Relaxed structures from a DFT study of Al on Si's site next to interstitial Si in Si (Fd-3m)

They can include metastable forms and reference structures, such as a clean host or a free molecule. Learned potentials proposed many of the starting structures, and made any amorphous part.

A periodic cell (AlSi216, charge +1), relaxed in HSE06:
217
Lattice="16.3327 0 0 0 0 16.3327 0 -16.3327 0" pbc="T T T"
Si 6.125 -15.652 0.683
Si 11.565 -15.655 0.688
Si 0.685 -15.648 0.688
Si 3.416 -12.925 0.694
Si 8.846 -12.929 0.681
Si 14.295 -12.926 0.688
Si 0.686 -10.194 0.694
Si 6.127 -10.206 0.682
Si 11.569 -10.206 0.681
Si 3.404 -7.484 0.682
Si 8.846 -7.487 0.682
Si 14.291 -7.485 0.683
Si 0.681 -4.764 0.681
Si 6.124 -4.765 0.682
Si 11.564 -4.777 0.693
Si 3.404 -2.042 0.681
Si 8.834 -2.046 0.694
Si 14.288 -2.045 0.688
Si 4.77 -14.291 2.047
Si 10.205 -14.289 2.043
Si 15.654 -14.29 2.045
Si 2.044 -11.567 2.045
Si 7.486 -11.568 2.042
Si 12.929 -11.565 2.043
Si 4.765 -8.846 2.042
Si 10.207 -8.846 2.042
Si 15.653 -8.841 2.047
Si 2.043 -6.125 2.042
Si 7.486 -6.125 2.042
Si 12.93 -6.13 2.047
Si 4.764 -3.403 2.042
Si 10.206 -3.404 2.045
Si 15.654 -3.406 2.043
Si 2.045 -0.682 2.043
Si 7.48 -0.68 2.047
Si 12.929 -0.681 2.045
Si 3.406 -15.652 3.402
Si 8.844 -15.652 3.402
Si 14.291 -15.652 3.402
Si 0.683 -12.928 3.404
Si 6.125 -12.928 3.402
Si 11.568 -12.928 3.401
Si 3.404 -10.206 3.404
Si 8.846 -10.206 3.401
Si 14.291 -10.205 3.402
Si 0.683 -7.485 3.402
Si 6.125 -7.486 3.402
Si 11.567 -7.485 3.402
Si 3.404 -4.765 3.401
Si 8.846 -4.765 3.404
Si 14.291 -4.766 3.402
Si 0.683 -2.043 3.401
Si 6.125 -2.043 3.402
Si 11.568 -2.043 3.404
Si 2.045 -14.289 4.761
Si 7.48 -14.291 4.757
Si 12.929 -14.29 4.759
Si 4.764 -11.568 4.763
Si 10.206 -11.567 4.76
Si 15.654 -11.565 4.761
Si 2.043 -8.846 4.763
Si 7.486 -8.846 4.763
Si 12.93 -8.841 4.757
Si 4.765 -6.125 4.763
Si 10.207 -6.125 4.763
Si 15.653 -6.13 4.757
Si 2.044 -3.404 4.76
Si 7.486 -3.403 4.763
Si 12.929 -3.406 4.761
Si 4.77 -0.68 4.757
Si 10.205 -0.682 4.761
Si 15.654 -0.681 4.759
Si 0.685 -15.655 6.116
Si 6.125 -15.652 6.122
Si 11.565 -15.648 6.116
Si 3.404 -12.929 6.123
Si 8.834 -12.925 6.111
Si 14.288 -12.926 6.116
Si 0.681 -10.206 6.123
Si 6.124 -10.206 6.123
Si 11.564 -10.194 6.111
Si 3.405 -7.487 6.123
Si 8.846 -7.484 6.123
Si 14.292 -7.486 6.122
Si 0.686 -4.777 6.111
Si 6.127 -4.765 6.123
Si 11.569 -4.764 6.123
Si 3.416 -2.046 6.111
Si 8.846 -2.042 6.123
Si 14.295 -2.045 6.116
Si 4.766 -14.289 7.482
Si 10.183 -14.295 7.46
Si 15.663 -14.28 7.469
Si 2.045 -11.565 7.482
Si 7.482 -11.567 7.483
Si 12.935 -11.543 7.46
Si 4.764 -8.846 7.484
Si 10.206 -8.843 7.483
Si 15.654 -8.845 7.482
Si 2.044 -6.128 7.483
Si 7.486 -6.125 7.484
Si 12.929 -6.127 7.482
Si 4.768 -3.404 7.483
Si 10.205 -3.406 7.482
Si 15.648 -3.428 7.46
Si 2.067 -0.676 7.46
Si 7.484 -0.682 7.482
Si 12.919 -0.691 7.469
Si 3.411 -15.655 8.843
Si 14.291 -15.652 8.806
Si 8.839 -15.648 8.843
Si 0.685 -12.926 8.843
Si 6.124 -12.928 8.845
Si 11.493 -12.854 8.77
Si 3.404 -10.206 8.846
Si 8.834 -10.194 8.841
Si 14.288 -10.2 8.843
Si 0.683 -7.487 8.845
Si 6.125 -7.486 8.844
Si 11.568 -7.484 8.845
Si 3.416 -4.777 8.841
Si 8.846 -4.764 8.846
Si 14.295 -4.771 8.843
Si 0.757 -2.118 8.77
Si 6.127 -2.043 8.845
Si 11.566 -2.045 8.843
Si 12.855 -14.215 10.132
Si 15.728 -0.756 10.132
Si 2.059 -14.28 10.197
Si 7.482 -14.29 10.206
Si 4.766 -11.565 10.206
Si 15.663 -11.552 10.197
Si 10.183 -11.543 10.212
Si 2.045 -8.845 10.206
Si 7.48 -8.841 10.207
Si 12.929 -8.843 10.206
Si 4.77 -6.13 10.207
Si 10.205 -6.127 10.206
Si 15.654 -6.128 10.206
Si 2.067 -3.428 10.212
Si 7.484 -3.406 10.206
Si 12.92 -3.419 10.197
Si 4.768 -0.681 10.206
Si 10.192 -0.691 10.197
Si 0.721 -15.652 11.569
Si 6.125 -15.652 11.569
Si 11.529 -15.652 11.569
Al 14.292 -15.651 11.569
Si 3.411 -12.926 11.572
Si 8.839 -12.926 11.565
Si 14.292 -12.889 11.569
Si 0.685 -10.2 11.572
Si 6.125 -10.205 11.569
Si 11.565 -10.2 11.565
Si 3.406 -7.486 11.569
Si 8.845 -7.486 11.569
Si 14.291 -7.485 11.569
Si 0.685 -4.771 11.565
Si 6.125 -4.766 11.569
Si 11.565 -4.771 11.572
Si 14.291 -2.082 11.569
Si 3.411 -2.045 11.565
Si 8.839 -2.045 11.572
Si 4.768 -14.29 12.931
Si 10.192 -14.28 12.941
Si 7.484 -11.565 12.931
Si 12.92 -11.552 12.941
Si 2.067 -11.543 12.925
Si 4.77 -8.841 12.93
Si 10.205 -8.845 12.931
Si 15.654 -8.843 12.931
Si 2.045 -6.127 12.931
Si 7.48 -6.13 12.93
Si 12.929 -6.128 12.931
Si 4.766 -3.406 12.931
Si 10.183 -3.428 12.925
Si 15.663 -3.419 12.94
Si 2.059 -0.691 12.94
Si 7.482 -0.681 12.931
Si 15.728 -14.215 13.005
Si 12.855 -0.755 13.005
Si 8.839 -15.655 14.295
Si 14.291 -15.652 14.331
Si 3.411 -15.648 14.295
Si 6.127 -12.928 14.292
Si 11.566 -12.926 14.294
Si 3.416 -10.194 14.296
Si 8.846 -10.207 14.291
Si 14.295 -10.2 14.295
Si 0.683 -7.484 14.292
Si 6.125 -7.485 14.293
Si 11.567 -7.487 14.293
Si 3.404 -4.764 14.291
Si 8.834 -4.777 14.296
Si 14.288 -4.771 14.295
Si 0.684 -2.045 14.294
Si 6.124 -2.043 14.293
Si 0.757 -12.853 14.367
Si 11.493 -2.117 14.367
Si 2.067 -14.295 15.677
Si 7.484 -14.289 15.655
Si 12.92 -14.28 15.668
Si 4.768 -11.567 15.654
Si 10.205 -11.565 15.655
Si 15.648 -11.543 15.677
Si 2.044 -8.843 15.654
Si 7.486 -8.846 15.653
Si 12.929 -8.844 15.655
Si 4.764 -6.125 15.653
Si 10.206 -6.128 15.654
Si 15.654 -6.126 15.655
Si 2.045 -3.406 15.655
Si 7.482 -3.404 15.654
Si 12.935 -3.428 15.677
Si 4.766 -0.682 15.655
Si 10.183 -0.676 15.677
Si 15.663 -0.691 15.668

A periodic cell (AlSi216, charge +2, net moment 1 μB), relaxed in HSE06:
217
Lattice="16.3327 0 0 0 0 16.3327 0 -16.3327 0" pbc="T T T"
Si 0.677 -15.656 0.683
Si 6.126 -15.653 0.686
Si 11.574 -15.652 0.685
Si 3.402 -12.929 0.686
Si 8.851 -12.927 0.683
Si 14.286 -12.931 0.685
Si 0.678 -10.206 0.685
Si 6.128 -10.205 0.683
Si 11.57 -10.206 0.682
Si 3.403 -7.481 0.685
Si 8.849 -7.485 0.682
Si 14.29 -7.485 0.681
Si 0.679 -4.765 0.682
Si 6.124 -4.769 0.685
Si 11.57 -4.765 0.681
Si 3.399 -2.046 0.683
Si 8.849 -2.044 0.685
Si 14.29 -2.044 0.682
Si 4.764 -14.291 2.042
Si 10.21 -14.291 2.042
Si 15.651 -14.291 2.042
Si 2.039 -11.567 2.042
Si 7.488 -11.567 2.041
Si 12.93 -11.567 2.042
Si 4.764 -8.845 2.042
Si 10.21 -8.845 2.04
Si 15.65 -8.845 2.043
Si 2.039 -6.125 2.042
Si 7.488 -6.125 2.042
Si 12.93 -6.125 2.042
Si 4.764 -3.405 2.042
Si 10.21 -3.405 2.043
Si 15.65 -3.405 2.04
Si 2.039 -0.683 2.041
Si 7.488 -0.683 2.043
Si 12.93 -0.683 2.042
Si 3.402 -15.653 3.397
Si 8.85 -15.656 3.4
Si 14.286 -15.652 3.398
Si 0.677 -12.927 3.4
Si 6.126 -12.929 3.397
Si 11.574 -12.931 3.398
Si 3.399 -10.205 3.4
Si 8.849 -10.206 3.399
Si 14.29 -10.206 3.401
Si 0.679 -7.485 3.402
Si 6.124 -7.481 3.398
Si 11.57 -7.485 3.402
Si 3.403 -4.769 3.398
Si 8.849 -4.765 3.401
Si 14.29 -4.765 3.402
Si 0.678 -2.044 3.399
Si 6.128 -2.045 3.4
Si 11.57 -2.044 3.402
Si 2.039 -14.295 4.753
Si 7.488 -14.288 4.753
Si 12.93 -14.291 4.762
Si 4.767 -11.567 4.753
Si 10.22 -11.562 4.752
Si 15.649 -11.568 4.761
Si 2.041 -8.844 4.761
Si 7.493 -8.835 4.752
Si 12.931 -8.845 4.762
Si 4.764 -6.125 4.762
Si 10.21 -6.124 4.762
Si 15.65 -6.126 4.762
Si 2.035 -3.415 4.752
Si 7.487 -3.406 4.761
Si 12.929 -3.405 4.762
Si 4.76 -0.683 4.753
Si 10.211 -0.682 4.761
Si 15.64 -0.688 4.752
Si 6.142 -15.669 6.109
Si 11.571 -15.656 6.121
Si 0.656 -15.642 6.101
Si 3.385 -12.913 6.109
Si 8.871 -12.94 6.101
Si 14.288 -12.927 6.121
Si 0.672 -10.2 6.116
Si 6.115 -10.184 6.101
Si 11.573 -10.206 6.122
Si 3.399 -7.483 6.121
Si 8.849 -7.482 6.122
Si 14.29 -7.485 6.123
Si 0.678 -4.768 6.122
Si 6.128 -4.766 6.121
Si 11.57 -4.765 6.123
Si 3.413 -2.066 6.101
Si 8.855 -2.05 6.116
Si 14.287 -2.044 6.122
Si 4.764 -14.291 7.44
Si 7.562 -11.494 7.41
Si 1.966 -0.757 7.41
Si 10.218 -14.288 7.483
Si 15.642 -14.295 7.483
Si 2.032 -11.56 7.477
Si 12.931 -11.567 7.483
Si 4.767 -8.837 7.483
Si 10.22 -8.835 7.479
Si 15.649 -8.844 7.485
Si 2.039 -6.126 7.483
Si 7.488 -6.124 7.483
Si 12.93 -6.125 7.483
Si 4.76 -3.413 7.483
Si 10.211 -3.406 7.485
Si 15.64 -3.415 7.479
Si 7.495 -0.69 7.477
Si 12.929 -0.683 7.484
Si 3.329 -15.725 8.774
Si 8.862 -15.669 8.83
Si 14.285 -15.653 8.846
Si 0.665 -12.913 8.83
Si 6.198 -12.857 8.774
Si 11.575 -12.929 8.846
Si 3.386 -10.192 8.83
Si 14.288 -10.205 8.844
Si 0.677 -7.483 8.844
Si 6.126 -7.48 8.846
Si 11.574 -7.481 8.847
Si 3.402 -4.77 8.846
Si 8.85 -4.766 8.844
Si 14.286 -4.769 8.847
Si 6.142 -2.057 8.83
Si 11.571 -2.045 8.844
Si 8.871 -10.184 8.857
Si 0.656 -2.066 8.857
Si 1.996 -14.291 10.208
Al 4.763 -14.291 10.208
Si 7.531 -14.291 10.208
Si 12.93 -14.291 10.208
Si 10.218 -11.567 10.205
Si 15.642 -11.567 10.211
Si 4.764 -11.523 10.208
Si 2.039 -8.837 10.211
Si 7.488 -8.837 10.205
Si 12.93 -8.845 10.208
Si 4.764 -6.125 10.208
Si 10.21 -6.125 10.208
Si 15.65 -6.125 10.208
Si 2.039 -3.413 10.205
Si 7.488 -3.413 10.211
Si 12.93 -3.404 10.208
Si 4.763 -0.726 10.208
Si 10.218 -0.683 10.211
Si 15.642 -0.683 10.205
Si 0.665 -15.67 11.586
Si 6.197 -15.725 11.642
Si 11.575 -15.653 11.57
Si 3.33 -12.857 11.642
Si 8.863 -12.913 11.586
Si 14.285 -12.929 11.57
Si 0.656 -10.184 11.559
Si 6.142 -10.192 11.586
Si 11.571 -10.204 11.572
Si 3.401 -7.48 11.57
Si 8.85 -7.483 11.572
Si 14.286 -7.481 11.569
Si 0.677 -4.767 11.572
Si 6.126 -4.77 11.57
Si 11.574 -4.769 11.569
Si 3.385 -2.058 11.586
Si 8.871 -2.066 11.559
Si 14.288 -2.046 11.572
Si 10.218 -14.295 12.933
Si 15.642 -14.288 12.933
Si 7.495 -11.56 12.939
Si 12.929 -11.567 12.932
Si 4.76 -8.837 12.933
Si 10.211 -8.844 12.931
Si 15.64 -8.835 12.937
Si 2.039 -6.124 12.933
Si 7.488 -6.126 12.932
Si 12.93 -6.125 12.933
Si 4.767 -3.413 12.933
Si 10.22 -3.415 12.937
Si 15.649 -3.406 12.931
Si 2.032 -0.69 12.939
Si 12.931 -0.683 12.932
Si 4.764 -14.291 12.976
Si 1.966 -11.493 13.006
Si 7.562 -0.756 13.006
Si 3.385 -15.67 14.307
Si 14.288 -15.656 14.295
Si 8.871 -15.642 14.315
Si 0.656 -12.94 14.315
Si 6.142 -12.913 14.307
Si 11.572 -12.927 14.295
Si 3.412 -10.184 14.315
Si 8.855 -10.2 14.3
Si 14.287 -10.206 14.294
Si 0.678 -7.482 14.294
Si 6.128 -7.483 14.295
Si 11.57 -7.485 14.293
Si 3.399 -4.766 14.295
Si 8.849 -4.768 14.294
Si 14.29 -4.765 14.293
Si 0.672 -2.05 14.3
Si 6.115 -2.066 14.315
Si 11.573 -2.044 14.294
Si 2.039 -14.288 15.663
Si 7.488 -14.295 15.663
Si 12.93 -14.291 15.654
Si 4.76 -11.567 15.662
Si 10.211 -11.568 15.655
Si 15.64 -11.562 15.664
Si 2.034 -8.835 15.664
Si 7.487 -8.844 15.655
Si 12.929 -8.845 15.654
Si 4.764 -6.125 15.654
Si 10.21 -6.126 15.654
Si 15.65 -6.124 15.654
Si 2.04 -3.406 15.655
Si 7.493 -3.415 15.664
Si 12.931 -3.405 15.654
Si 4.767 -0.683 15.663
Si 10.22 -0.688 15.664
Si 15.649 -0.682 15.655

A periodic cell (AlSi216, charge +1), relaxed in HSE06:
217
Lattice="16.3327 0 0 0 0 16.3327 0 -16.3327 0" pbc="T T T"
Si 0.677 -15.654 0.682
Si 6.126 -15.654 0.684
Si 11.575 -15.653 0.686
Si 3.402 -12.929 0.684
Si 8.851 -12.929 0.682
Si 14.285 -12.93 0.686
Si 0.679 -10.206 0.684
Si 6.126 -10.205 0.682
Si 11.57 -10.207 0.681
Si 3.403 -7.48 0.686
Si 8.848 -7.486 0.681
Si 14.291 -7.486 0.681
Si 0.68 -4.764 0.681
Si 6.125 -4.77 0.686
Si 11.57 -4.765 0.681
Si 3.401 -2.045 0.682
Si 8.849 -2.044 0.684
Si 14.291 -2.043 0.681
Si 4.764 -14.291 2.041
Si 10.211 -14.291 2.041
Si 15.65 -14.292 2.041
Si 2.04 -11.568 2.043
Si 7.488 -11.568 2.04
Si 12.93 -11.567 2.041
Si 4.764 -8.845 2.041
Si 10.21 -8.846 2.04
Si 15.651 -8.846 2.043
Si 2.04 -6.125 2.041
Si 7.488 -6.125 2.041
Si 12.93 -6.125 2.041
Si 4.764 -3.406 2.041
Si 10.21 -3.404 2.043
Si 15.651 -3.404 2.04
Si 2.04 -0.683 2.04
Si 7.488 -0.683 2.043
Si 12.93 -0.683 2.041
Si 3.402 -15.654 3.398
Si 8.851 -15.654 3.4
Si 14.285 -15.653 3.396
Si 0.677 -12.929 3.4
Si 6.126 -12.929 3.398
Si 11.575 -12.93 3.396
Si 3.401 -10.205 3.4
Si 8.849 -10.206 3.399
Si 14.291 -10.207 3.402
Si 0.68 -7.486 3.402
Si 6.125 -7.48 3.396
Si 11.57 -7.486 3.402
Si 3.403 -4.77 3.396
Si 8.848 -4.764 3.402
Si 14.291 -4.765 3.402
Si 0.679 -2.044 3.399
Si 6.126 -2.046 3.4
Si 11.57 -2.043 3.402
Si 10.222 -11.564 4.75
Si 7.491 -8.834 4.75
Si 2.037 -3.416 4.75
Si 15.639 -0.686 4.75
Si 2.038 -14.295 4.755
Si 7.49 -14.288 4.755
Si 12.93 -14.292 4.761
Si 4.767 -11.565 4.755
Si 15.651 -11.569 4.762
Si 2.041 -8.846 4.762
Si 12.932 -8.846 4.762
Si 4.764 -6.125 4.761
Si 10.21 -6.124 4.762
Si 15.651 -6.127 4.762
Si 7.486 -3.404 4.762
Si 12.929 -3.404 4.762
Si 4.76 -0.685 4.755
Si 10.209 -0.681 4.762
Si 6.136 -15.663 6.108
Si 11.571 -15.654 6.121
Si 0.655 -15.648 6.099
Si 3.392 -12.92 6.108
Si 8.872 -12.935 6.099
Si 14.289 -12.929 6.121
Si 0.677 -10.205 6.121
Si 6.12 -10.183 6.099
Si 11.573 -10.206 6.122
Si 3.401 -7.484 6.121
Si 8.849 -7.482 6.122
Si 14.291 -7.486 6.123
Si 0.679 -4.768 6.122
Si 6.126 -4.766 6.121
Si 11.57 -4.764 6.123
Si 3.407 -2.067 6.099
Si 8.85 -2.045 6.121
Si 14.288 -2.044 6.122
Si 4.764 -14.291 7.445
Si 7.562 -11.493 7.409
Si 1.966 -0.757 7.409
Si 10.216 -14.288 7.482
Si 15.644 -14.295 7.482
Si 2.038 -11.566 7.482
Si 12.932 -11.568 7.484
Si 4.767 -8.839 7.482
Si 10.222 -8.834 7.48
Si 15.651 -8.846 7.485
Si 2.04 -6.127 7.484
Si 7.488 -6.124 7.484
Si 12.93 -6.125 7.483
Si 4.76 -3.411 7.482
Si 10.209 -3.404 7.485
Si 15.639 -3.416 7.48
Si 7.49 -0.684 7.482
Si 12.929 -0.683 7.484
Si 3.328 -15.728 8.771
Si 8.864 -15.663 8.836
Si 14.287 -15.654 8.845
Si 0.664 -12.92 8.836
Si 6.2 -12.855 8.771
Si 11.573 -12.929 8.845
Si 3.392 -10.192 8.836
Si 14.289 -10.205 8.845
Si 0.677 -7.484 8.845
Si 6.126 -7.482 8.845
Si 11.575 -7.48 8.846
Si 3.402 -4.768 8.845
Si 8.851 -4.766 8.845
Si 14.285 -4.77 8.846
Si 6.136 -2.059 8.836
Si 11.571 -2.046 8.845
Si 8.872 -10.183 8.851
Si 0.655 -2.067 8.851
Si 2.001 -14.291 10.208
Al 4.764 -14.292 10.208
Si 7.527 -14.291 10.208
Si 12.93 -14.291 10.208
Si 10.216 -11.565 10.204
Si 15.644 -11.565 10.211
Si 4.764 -11.529 10.208
Si 2.038 -8.839 10.211
Si 7.49 -8.839 10.204
Si 12.93 -8.845 10.208
Si 4.764 -6.125 10.208
Si 10.211 -6.125 10.208
Si 15.65 -6.125 10.208
Si 2.038 -3.411 10.204
Si 7.49 -3.411 10.211
Si 12.93 -3.406 10.208
Si 4.764 -0.722 10.208
Si 10.216 -0.685 10.211
Si 15.644 -0.685 10.204
Si 0.664 -15.663 11.579
Si 6.2 -15.728 11.644
Si 11.573 -15.654 11.57
Si 3.328 -12.855 11.644
Si 8.864 -12.919 11.58
Si 14.287 -12.929 11.57
Si 0.655 -10.183 11.564
Si 6.136 -10.192 11.579
Si 11.571 -10.205 11.57
Si 3.402 -7.482 11.57
Si 8.851 -7.484 11.57
Si 14.285 -7.48 11.569
Si 0.677 -4.766 11.57
Si 6.126 -4.768 11.57
Si 11.575 -4.77 11.569
Si 3.392 -2.059 11.58
Si 8.872 -2.067 11.564
Si 14.289 -2.046 11.57
Si 10.216 -14.295 12.934
Si 15.644 -14.288 12.934
Si 7.49 -11.566 12.933
Si 12.929 -11.568 12.931
Si 4.76 -8.839 12.934
Si 10.209 -8.846 12.93
Si 15.639 -8.834 12.935
Si 2.04 -6.124 12.931
Si 7.488 -6.127 12.931
Si 12.93 -6.125 12.932
Si 4.767 -3.411 12.934
Si 10.222 -3.416 12.935
Si 15.651 -3.404 12.93
Si 2.038 -0.684 12.933
Si 12.932 -0.683 12.931
Si 4.764 -14.292 12.97
Si 1.966 -11.493 13.006
Si 7.562 -0.757 13.006
Si 3.392 -15.663 14.307
Si 14.289 -15.654 14.294
Si 8.872 -15.648 14.316
Si 0.655 -12.935 14.316
Si 6.136 -12.92 14.307
Si 11.571 -12.929 14.294
Si 3.407 -10.183 14.316
Si 8.851 -10.205 14.294
Si 14.288 -10.206 14.293
Si 0.679 -7.482 14.293
Si 6.126 -7.484 14.294
Si 11.57 -7.486 14.292
Si 3.401 -4.766 14.294
Si 8.849 -4.768 14.293
Si 14.291 -4.764 14.292
Si 6.12 -2.067 14.316
Si 0.677 -2.045 14.294
Si 11.573 -2.044 14.293
Si 2.038 -14.288 15.66
Si 7.49 -14.295 15.66
Si 12.93 -14.292 15.654
Si 4.76 -11.565 15.66
Si 10.209 -11.569 15.653
Si 15.639 -11.564 15.665
Si 2.037 -8.834 15.665
Si 7.486 -8.846 15.653
Si 12.929 -8.846 15.653
Si 4.764 -6.125 15.654
Si 10.21 -6.127 15.653
Si 15.651 -6.124 15.653
Si 2.041 -3.404 15.653
Si 7.491 -3.416 15.665
Si 12.932 -3.404 15.653
Si 4.767 -0.685 15.66
Si 10.222 -0.686 15.665
Si 15.651 -0.681 15.653
